First-principles data

According to scalar-relativistic CCSD(T), an isolated pair of neutral Rb and Hg atoms (lowest electronic state found, classical scattering by the repulsive part of the potential, by centre-of-mass energy) (remark: not checked against measurements) has a transport cross section at 100 eV of 5.43 Å², a transport cross section at 300 eV of 3.44 Å², a transport cross section at 1000 eV of 1.97 Å² and a transport cross section at 3000 eV of 1.08 Å².